clean Ni(111), surface Ni atom (bonded to 9 Ni, and to Mo of the adsorbate; 0.2 Å below the adsorbate-free surface's top heavy atom) beside the adsorbed product of the step MoCl5 → MoCl4* + Cl*, at a coverage of 1.20/nm² | r2SCAN on r2SCAN+rVV10 geometries (remark: the product may have lower forms) | Ni Bader charge (ground state) -0.19 e | atoms-in-molecules (AIM) charge on Ni with the core vacancy present and its charge counted 0.01 e | Ni atomic spin moment (ground state) 0.51 μ_B | Ni local spin moment in the core-ionized state 0.05 μ_B
Mo2C in Pbcn, Sn impurity, chemical potentials bounded by the elemental phases or spontaneous vacancy formation, competing compounds not considered | optB86b-vdW on r2SCAN geometries (remark: the same calculation in r2SCAN missed its lab check; this route is in doubt) | activation energy for Mo-vacancy-mediated diffusion at equilibrium under Mo-rich conditions, referenced to the most stable site 5.16 eV | activation energy for Mo-vacancy-mediated diffusion at equilibrium under C-rich conditions, referenced to the most stable site 4.88 eV
chlorinated monoclinic HfO2(-111) (2.3 terminal Cl nm⁻², 6.9 bridging Cl nm⁻²), recoil ejection of O from the surface, O knocked outward at 0° to the surface normal, starting 2.20 Å below the highest atom, 3 O-Hf bonds to the substrate, 1.31 nm² supercell at 0 K | PBEsol on r2SCAN geometries (remark: not checked against measurements) | energy required to fully detach neutral O without re-optimisation of any atomic positions 9.50 eV
Ag monomer on bare NiAl(110) | rev-vdW-DF2 (remark: the same calculation in r2SCAN+rVV10 missed its lab check on metal adatoms) | Ead, free-atom reference (negative for exothermic adsorption) -2.517 eV
(33-65) twin boundary in TaN of WC structure type | GGA-PBEsol (remark: not checked against measurements; a lower structure may exist) | specific grain boundary energy 3.491 J/m2
ZnO, vanadium substituting for zinc, total magnetization (μB): 1 for q = +2, 2 for q = +1 | HISS (remark: such values missed their lab check) | vertical PL energy, conduction band electron captured by the defect at q = +2 0.66 eV | vertical excitation energy from the defect level to the CBM, initial charge state +1 3.23 eV | Eem for hole capture at q = +1 (vertical, if radiative) 0.23 eV | vertical absorption energy for exciting a valence band electron to the defect at charge +2 2.80 eV
hydroxylated hexagonal La2O3(0001) (10.0 OH/nm²), O atom (bonded to H and C; donating an H bond to O) of intact adsorbed acetic acid, at a coverage of 0.83/nm² | r2SCAN on r2SCAN+rVV10 geometries (remark: one of several forms of this termination; the surface is metastable, as it has a lower form; at best metastable, as a reacted form is lower; a bond of the surface opens; a little less sure, as it converged slowly) | atoms-in-molecules (AIM) charge on O with the core vacancy present and its charge counted -0.75 e | adsorbate Bader electron gain in the core-hole state (overstates charge transfer) 0.26
amorphous phase of In-Ga-Zn-O with 1:1:4 cation stoichiometry, Zn atom (bonded to 5 O; 3.44 Å from the defect) at an O vacancy with one H 3.8 Å away (charge -1; as H on metal; the missing O was bonded to 1 In, 1 Ga and 2 Zn; the metals nearest to the vacant site are Zn at 1.6 Å, In at 1.6 Å, Zn at 2.1 Å, Zn at 2.4 Å and Ga at 2.9 Å) | HSE06 on r2SCAN geometries (remark: such values missed their lab check; a learned potential made the glass; it may ionize in a larger cell; metals trap two of the electrons, and in HSE06 such forms are almost never as stable as charge +1; the sign means little, as η is near 1) | nuclear quadrupole coupling constant C_Q of ⁶⁷Zn 22.5 MHz
C in Fd-3m, silicon-vacancy pair (Si_C–V_C), charge -1, spin 1/2, about C2h symmetry, nucleus: C with 4 C at 1.53 to 1.55 Å, 2.46 Å from the atom with the most spin, mean of 4 alike | HSE | isotropic ¹³C hyperfine coupling constant 7.98 MHz | ¹³C anisotropic hyperfine parameter b (A∥ = a + 2b) 2.09 MHz | Voronoi atomic spin population ρ 0.014 electrons | s contribution to the site's PAW-sphere spin magnetisation 0.001 electrons | integrated p spin density inside the atomic PAW sphere 0.011 electrons
GaAlAs2 (P-4m2) with a substitutional Mg concentration of 6.8×10²⁰/cm³ (6.25% of Ga lattice sites), neutral dopants arranged periodically in an ordered alloy, fixed undoped r2SCAN cell, without spin-orbit interaction | r²SCAN (remark: not checked against measurements) | Fermi level position below the valence band maximum of the undoped host at the same hole concentration with a jellium background 0.185 eV
amorphous Ga-Zn oxide (Ga:Zn = 1:5), O atom (bonded to 4 Zn; 3.84 Å from the defect) at an O vacancy (charge +2; the missing O was bonded to 4 Zn; nearest metals Zn at 2.3 Å, Zn at 2.4 Å, Zn at 2.6 Å, Zn at 3.3 Å and Zn at 3.4 Å) | HSE06 on r2SCAN geometries (remark: such values missed their lab check; a learned potential made the glass) | ¹⁷O quadrupole coupling C_Q (eQV_zz/h) -1.70 MHz
amorphous phase of In-Ga-Zn-O with 2:1:1 cation stoichiometry, O atom (bonded to 2 In, 1 Ga and 1 Zn; 3.83 Å from the defect) at an O vacancy (charge 0; the missing O was bonded to 3 In and 1 Zn; nearest metals In at 1.8 Å, Zn at 2.1 Å, In at 2.3 Å, In at 2.3 Å and Ga at 3.3 Å) | r²SCAN (remark: not checked against measurements; a learned potential made the glass; with the core hole its sign may differ) | ΔEB(O 1s, initial state) with respect to the pristine-film O average -0.07 eV | initial-state oxygen 1s core-electron binding energy minus that of the same atom without the defect 0.10 eV
amorphous In2O3, O atom (bonded to 4 In; 3.27 Å from the defect) at interstitial H (charge -1; as a hydroxyl; nearest metals In at 2.6 Å, In at 2.7 Å, In at 2.7 Å, In at 2.8 Å and In at 2.9 Å) | r²SCAN (remark: such values missed their lab check; a learned potential made the glass; it may ionize in a larger cell; metals trap two of the electrons, and in HSE06 such forms are almost never as stable as charge +1; includes a lasting rearrangement of the glass) | ¹⁷O quadrupole coupling C_Q (eQV_zz/h) -3.41 MHz | quadrupolar asymmetry parameter ηQ 0.78
monoclinic (P21/c) HfO2 with La on 12.5% of the cation sites and compensating vacancies on 3.12% of the O sites, with the dopants filling adjacent cation planes in turn, normal to the polar phase's b axis, stress-free, Hf28La4O62 cell | HSE06 on r2SCAN+rVV10 geometries (remark: not checked against measurements) | highest occupied state relative to that of the ferroelectric Pca2_1 phase (anion alignment) -0.14 eV | ΔE_CBM vs polar Pca21 phase (anion alignment) -0.18 eV
Ti substituting for Al at the coincidence interface of Al3Sc(111) with Ti(0001), Γ = 1/0.87 atoms/nm², 1:4 interface supercell, twisted by 0°, Ti lattice strained -1.6% and -1.6% | RPBE (remark: not checked against measurements; an idealized interface, with no sites tried inside the Ti) | solute binding energy at the most stable site relative to a substitutional site in bulk Al3Sc, negative if bound -0.01 eV
(101) surface of α-cristobalite SiO2 with 4.9 F/nm², etch step (*O)SiF3 + Cl(g) → *O• + SiClF3(g) (Cl• breaking the last Si-O back bond, from the Si side; once the site has reacted with 2 HF), 1.63 nm² slab cell | r2SCAN+rVV10 | net Bader charge on the reacting Si atom at the saddle point 3.33 e | net Bader charge on the reacting O atom at the saddle point -1.12 e | net Bader charge on the reacting Cl atom at the saddle point -0.68 e
interstitial-type O defect near the boundary of non-crystalline HfO2 on non-crystalline InGaZnO4, within amorphous InGaZnO4, 4.5 Å off interface 2, attached to 2 O in charge state q = +2, to 1 In and 2 Zn in charge state q = -2 | HSE (remark: one site in one model; not converged with the cell's size; this method missed its lab check) | effective correlation energy U_eff at charge state +1 0.79 eV
Sn in place of one Si atom in the top plane of the Si/Ti-terminated C54-TiSi2(131) surface, axes a < b < c | rev-vdW-DF2 | Sn height above the topmost atoms of the clean surface 0.63 Å | Sn displacement from the ideal lattice site 0.65 Å | Sn–Ti nearest-neighbour distance 2.76 Å | Sn–Si nearest-neighbour distance 2.79 Å | Bader charge on Sn -0.33 e | maximum displacement of the host atoms 0.14 Å
InGaZnO4 in P2/m, Ga on Zn's site next to a vacancy of In, with its cations ordered, on the In site with 6 O neighbours at a mean 2.19 Å, net spin 1 μB at charge +1 and 2 μB at charge 0, in a metastable form at charge +1 | HISS (remark: may be a broken-symmetry spin state; one charge is never the lowest (negative U); the same atoms are lower as another defect; such values missed their lab check) | emission bandwidth at 0 K for electron capture by a center of charge +1 0.53 eV
reconstructed (001) facet of bare monoclinic ZrO2, recoil ejection of Zr from the surface, kick along the outward normal to the Zr atom, which has 5 Zr-O bonds to the surface and lies 0.92 Å below the highest atom, 1.07 nm² cell at 0 K, one trajectory after a recoil of 12.57 eV, the departing fragment being the kicked atoms with any ligands that hung on them, less any that have broken away | r2SCAN molecular dynamics (remark: may be off, as the trajectory didn't conserve energy well) | normal kinetic energy of the departing fragment at 110.25 fs 1.50 eV | normal kinetic energy of the departing fragment at 140.15 fs 1.33 eV | normal kinetic energy of the departing fragment at 174.64 fs 0.84 eV | normal kinetic energy of the departing fragment at 220.82 fs 0.58 eV
rhombohedral (R3m) InGaZnO4 in which 6.25% of the Ga is replaced by Ce ([Ce] = 7.7×10²⁰ cm⁻³), crystal with separate Ga and Zn layers, neutral dopants in a periodic supercell, undoped r2SCAN lattice parameters, without SOC | TASK on r2SCAN geometries (remark: not checked against measurements; its carriers are neither clearly free nor bound) | host-core-aligned shift of the valence band maximum (VBM) with doping 0.004 eV | retained spectral weight at the valence band maximum (VBM) 96 % | Ce share of the VB edge 0.1 % | spin splitting at the top of the valence band (E_minority − E_majority) 0.000 eV
diffusion of the interstitial N along the Σ11 (113)[1-10] symmetric tilt grain boundary in fluorite NiSi2 | GGA-PBEsol (remark: not checked against measurements; some host atoms leave their sites in the lowest form) | migration barrier along [1-10] 1.58 eV | migration barrier along [33-2] 1.58 eV | minimum migration barrier over directions, relative to the bulk value 1.23 eV | migration barrier in the easiest direction minus the bulk's, plus the segregation energy -0.47 eV
gaseous RuBr2(CO)3, name: dibromotricarbonylruthenium | binary-encounter-Bethe (BEB) theory on G0W0 levels//ωB97X-D3(BJ) (remark: not checked against measurements) | electron-impact ionization rate constant (Maxwellian EEDF, Te = 2 eV) 8.8e-16 m³/s | electron-impact ionization rate constant (Maxwellian EEDF, Te = 3 eV) 6.3e-15 m³/s | electron-impact ionization rate constant (Maxwellian EEDF, Te = 5 eV) 3.6e-14 m³/s | electron-impact ionization rate constant (Maxwellian EEDF, Te = 10 eV) 1.7e-13 m³/s
amorphous ZrSiO4, one H2 molecule | transition-state theory on PBE0-D3(BJ) on r2SCAN+rVV10 geometries (remark: not checked against measurements; a learned potential made the glass; uncertain by an order of magnitude or more; a real film may be far more permeable) | log10 permeability in mol/(m s Pa) at 25 °C (dilute-gas limit, median of 5 cells) -29.9 | log10 permeability in mol/(m s Pa) at 200 °C (dilute-gas limit, median of 5 cells) -23.7 | log10 permeability in mol/(m s Pa) at 400 °C (dilute-gas limit, median of 5 cells) -20.6 | log10 permeability in mol/(m s Pa) at 900 °C (dilute-gas limit, median of 5 cells) -17.3